Calculated properties

B3LYP-D4/C-PCM run on first TS of Si-N bond scission by the HF₂⁻ ion in aqueous solution (SiF₃-NHSiH₃ cluster model of silicon nitride), 3 further explicit waters, etchant at 1 mol/L, associative path; at this point: Si-F forms (remark: the vibrations don't confirm a saddle) finished: Si-N distance (bond to the leaving group) = 1.662 Å, magnitude of the imaginary frequency = 27 cm-1, Si-F distance (forming bond) = 3.114 Å, angle between the forming bond and the bond to the leaving group = 65 degrees
B3LYP-D4/C-PCM run on the first intermediate in the aqueous cleavage of the Si-N bond of SiH(NH2)2-NHSiH3 (a cluster model of hydrogen-rich nitride or polysilazane) by HF2⁻, 3 further explicit waters, etchant at 1 mol/L, associative path; at this point: adduct finished: Si-N distance (bond to the leaving group) = 1.738 Å, Si-F distance (new bond) = 1.735 Å, angle between the new bond and the bond to the leaving group = 91 degrees
B3LYP-D4/C-PCM run on second intermediate along the H₃PO₄-mediated Si–N hydrolysis pathway of an aqueous Si(NHSiH₃)F₂-NHSiH₃ cluster representing Si3N4, 3 further explicit waters, etchant at 1 mol/L, associative path; at this point: adduct finished: Si-N distance (bond to the leaving group) = 1.709 Å, Si-O distance (new bond) = 1.688 Å, angle between the new bond and the bond to the leaving group = 123 degrees
B3LYP-D4/C-PCM run on first transition state in the aqueous cleavage of the Si-N bond of Si(NH2)2F-NHSiH3 (a cluster model of silicon nitride) by OH⁻ with N(CH3)4⁺, 3 further explicit waters, etchant at 1 mol/L, its parts already together, associative path; at this point: Si-O forms and H transfer finished: Si-N distance (bond to the leaving group) = 1.719 Å, magnitude of the imaginary frequency = 86 cm-1, Si-O distance (forming bond) = 2.652 Å, angle between the forming bond and the bond to the leaving group = 80 degrees
B3LYP-D4/C-PCM run on fourth transition state in the aqueous cleavage of the Si-N bond of Si(NH2)2(OH)-NHSiH3 (a cluster model of silicon nitride) by water (helped by H2PO4⁻), 3 further explicit waters, etchant at 1 mol/L, associative path; at this point: H transfer finished: Si-N distance (bond to the leaving group) = 1.781 Å, magnitude of the imaginary frequency = 656 cm-1
B3LYP-D4/C-PCM run on Si(NH₂)F₂-NH₂ in an aqueous medium, before any attack on the bond shown by the dash finished: Si-N distance (bond to the leaving group) = 1.676 Å
B3LYP-D4/C-PCM run on the fourth intermediate in the aqueous cleavage of the Si-N bond of Si(NH2)2(OH)-N(SiH3)2 (a cluster model of silicon nitride) by water (helped by H3PO4), 3 further explicit waters, etchant at 1 mol/L, associative path; at this point: adduct finished: Si-N distance (bond to the leaving group) = 1.825 Å
B3LYP-D4/C-PCM run on fourth transition state in the aqueous cleavage of the Si-N bond of Si(NH2)3-NHSi(OH)3 (a cluster model of silicon nitride) by acid hydrolysis with H3O⁺, 3 further explicit waters, etchant at 1 mol/L, associative path; at this point: 3 H transfers finished: Si-N distance (bond to the leaving group) = 1.782 Å, magnitude of the imaginary frequency = 464 cm-1
B3LYP-D4/C-PCM run on intermediate in the aqueous cleavage of the Si-N bond of Si(NH2)2(OH)-N(SiH3)2 (a cluster model of silicon nitride) by water, 3 further explicit waters, in pure water, associative path; at this point: adduct finished: Si-N distance (bond to the leaving group) = 1.773 Å
B3LYP-D4/C-PCM run on first transition state in the aqueous cleavage of the Si-N bond of Si(NHSiH3)2(OH)-NHSiH3 (a cluster model of silicon nitride) by HF with HCl, 3 further explicit waters, etchant at 1 mol/L, its parts already together, associative path; at this point: Si-F forms and 2 H transfers finished: Si-N distance (bond to the leaving group) = 1.700 Å, magnitude of the imaginary frequency = 65 cm-1, Si-F distance (forming bond) = 2.451 Å, angle between the forming bond and the bond to the leaving group = 77 degrees
B3LYP-D4/C-PCM run on third intermediate in the aqueous cleavage of the Si-N bond of Si(NH2)2(OH)-NHSiH3 (a cluster model of silicon nitride) by two HF, 3 further explicit waters, etchant at 1 mol/L, its parts already together, associative path; at this point: adduct finished: Si-N distance (bond to the leaving group) = 1.780 Å
B3LYP-D4/C-PCM run on first transition state in the aqueous cleavage of the Si-N bond of Si(OSiH3)2(NH2)-NHSiH3 (a cluster model of silicon oxynitride) by F⁻, 3 further explicit waters, etchant at 1 mol/L, associative path; at this point: Si-F forms finished: Si-N distance (bond to the leaving group) = 1.714 Å, magnitude of the imaginary frequency = 75 cm-1, Si-F distance (forming bond) = 2.442 Å, angle between the forming bond and the bond to the leaving group = 80 degrees
B3LYP-D4/C-PCM run on first intermediate of the wet-etch step in which aqueous HF breaks the Si-N bond of the silicon nitride cluster Si(NH₂)₃-N(SiH₃)₂, 3 further explicit waters, etchant at 1 mol/L, associative path; at this point: adduct finished: Si-N distance (bond to the leaving group) = 1.773 Å, Si-F distance (new bond) = 1.717 Å, angle between the new bond and the bond to the leaving group = 96 degrees
B3LYP-D4/C-PCM run on the third transition state in the aqueous cleavage of the Si-N bond of Si(NH2)3-N(SiH3)2 (a cluster model of silicon nitride) by HF, 3 further explicit waters, etchant at 1 mol/L, associative path; at this point: Si-O forms finished: Si-N distance (bond to the leaving group) = 1.766 Å, magnitude of the imaginary frequency = 130 cm-1, Si-O distance (forming bond) = 2.788 Å, angle between the forming bond and the bond to the leaving group = 171 degrees
B3LYP-D4/C-PCM run on the second transition state in the aqueous cleavage of the Si-N bond of Si(NH2)3-NHSi(OH)3 (a cluster model of silicon nitride) by F⁻, 3 further explicit waters, etchant at 1 mol/L, associative path; at this point: H transfer finished: Si-N distance (bond to the leaving group) = 1.773 Å, magnitude of the imaginary frequency = 393 cm-1
B3LYP-D4/C-PCM run on the second intermediate in the aqueous cleavage of the Si-N bond of SiH(NH2)2-NHSiH3 (a cluster model of hydrogen-rich nitride or polysilazane) by acid hydrolysis with H3O⁺, 3 further explicit waters, etchant at 1 mol/L, associative path; at this point: adduct finished: Si-N distance (bond to the leaving group) = 1.777 Å, Si-O distance (new bond) = 1.758 Å, angle between the new bond and the bond to the leaving group = 90 degrees
B3LYP-D4/C-PCM run on the second intermediate in the aqueous cleavage of the Si-N bond of Si(NH2)3-NH2 (a cluster model of silicon nitride) by water (helped by HF), 3 further explicit waters, etchant at 1 mol/L, associative path; at this point: adduct finished: Si-N distance (bond to the leaving group) = 2.007 Å, Si-O distance (new bond) = 1.845 Å, angle between the new bond and the bond to the leaving group = 179 degrees
B3LYP-D4/C-PCM run on intermediate in the aqueous cleavage of the Si-N bond of Si(OH)3-N(SiH3)2 (a cluster model of silicon nitride) by OH⁻, 3 further explicit waters, etchant at 1 mol/L, associative path; at this point: adduct finished: Si-N distance (bond to the leaving group) = 1.773 Å
B3LYP-D4/C-PCM run on second transition state in the aqueous cleavage of the Si-N bond of Si(NH2)3-NH2 (a cluster model of silicon nitride) by water (helped by NH4⁺), 3 further explicit waters, etchant at 1 mol/L, associative path; at this point: Si-N breaks finished: Si-N distance (bond to the leaving group) = 2.859 Å, magnitude of the imaginary frequency = 82 cm-1
B3LYP-D4/C-PCM run on the first intermediate in the aqueous cleavage of the Si-N bond of SiH(OH)2-NHSiH3 (a cluster model of silicon nitride) by OH⁻, 3 further explicit waters, etchant at 1 mol/L, associative path; at this point: adduct finished: Si-N distance (bond to the leaving group) = 1.761 Å
B3LYP-D4/C-PCM run on the first transition state in the aqueous cleavage of the Si-N bond of Si(OH)3-NH2 (a cluster model of silicon nitride) by acid hydrolysis with H3O⁺, 3 further explicit waters, etchant at 1 mol/L, associative path; at this point: Si-O forms finished: Si-N distance (bond to the leaving group) = 1.868 Å, magnitude of the imaginary frequency = 133 cm-1, Si-O distance (forming bond) = 2.343 Å, angle between the forming bond and the bond to the leaving group = 176 degrees
B3LYP-D4/C-PCM run on fourth transition state in the aqueous cleavage of the Si-N bond of Si(NH2)3-NHSi(NH2)3 (a cluster model of silicon nitride) by HF with H3O⁺, 3 further explicit waters, etchant at 1 mol/L, its parts already together, associative path; at this point: H transfer finished: Si-N distance (bond to the leaving group) = 1.802 Å, magnitude of the imaginary frequency = 701 cm-1
B3LYP-D4/C-PCM run on the second transition state in the aqueous cleavage of the Si-N bond of Si(OH)3-NH2 (a cluster model of silicon nitride) by acid hydrolysis with H3O⁺, 4 further explicit waters, etchant at 1 mol/L, associative path; at this point: H transfer finished: Si-N distance (bond to the leaving group) = 1.957 Å, magnitude of the imaginary frequency = 509 cm-1
ωB97X-D3(BJ) run on transition state of the gas-phase reaction Si(CH3)3(N(CH3)2) + Si(NH2)(OSiH3)3 → Si(CH3)3(NHSi(OSiH3)3) + HN(CH3)2, singlet path; second reactant: a molecular model of an amino group on oxide; surface modeled: silicon oxynitride finished: Si-N distance (breaking bond) = 1.91 Å, Si-N Mayer bond order (breaking bond) = 0.73, H-N distance (breaking bond) = 1.69 Å, H-N Mayer bond order (breaking bond) = 0.16, Si-N distance (forming bond) = 2.42 Å, Si-N Mayer bond order (forming bond) = 0.33